{"compound": "15R-zinc monosulfide", "system": "input structure: variant 2 in space group R3m", "method": "Stillinger-Weber (force field)", "energy relative to the R3m (form 1) structure [meV/atom]": 0.00}